crystal & system & method & remark & Mo 3d5/2 binding energy (referenced to the Fermi level, calibrated to one measured line) [eV] & Mo 3d5/2 binding energy shift relative to the substrate peak [eV] \\
\hline
bare Mo(110) & surface Mo atom (bonded to 10 Mo, and to N of the adsorbate; 0.1 Å above the adsorbate-free surface's top heavy atom) beside intact adsorbed HNEtMe, coverage 0.89 per nm² & PBEsol ΔSCF on r²SCAN+rVV10 geometries & its lab check passed, but had no case like this & 227.81 & -0.08 \\